With r2SCAN+rVV10, we obtain for the reaction N-H* + MoO2Cl2 → N-MoO2Cl* + HCl at a full inhibitor layer of dichlorodimethylsilane (bound by SiMe2Cl2 + H* → SiC2H6Cl* + HCl; 2.6 per nm²) on a-Si3N4 slab terminated by NH2 (4.3 nm⁻²) and NH (4.3 nm⁻²) (1.16 nm² of surface per supercell) (remark: one patch of a glass that a learned potential made; the slab has a lower form) an interatomic distance between the reacting molybdenum and nitrogen atoms at the transition state of 2.03 angstrom, an interatomic distance between the reacting nitrogen and hydrogen atoms at the transition state of 1.66 angstrom, an interatomic distance between the reacting molybdenum and chlorine atoms at the transition state of 2.93 angstrom and an interatomic distance between the reacting hydrogen and chlorine atoms at the transition state of 1.37 angstrom.
Calculations on the reaction Mo(NtBu)2(NMe2)2 → Mo(NtBu)(NMe2)2* + NtBu* (Mo(NtBu)2(NMe2)2 = bis(tert-butylimido)bis(dimethylamido)molybdenum) at a full inhibitor layer of trimethoxy(propyl)silane (bound by Si(nPr)(OMe)3 → SiC5H13O2* + CH2O* + ½ H2; 2.0 per nm²), less one molecule per cell, on bare W(110) surface (1.48 nm² of surface per supercell) with r2SCAN+rVV10 (remark: the reference layer relaxed to a lower form) yield an interatomic distance between the reacting molybdenum and nitrogen atoms at the transition state of 2.54 angstrom, an interatomic distance between the reacting molybdenum and tungsten atoms at the transition state of 2.76 angstrom and an interatomic distance between the reacting nitrogen and tungsten atoms at the transition state of 2.14 angstrom.